Computed values

According to SevenNet-0 (machine-learned potential), Zr2CaBaO6 in No. 65 has an energy relative to the P4/mmm (form 1) structure of -24.33 meV/atom.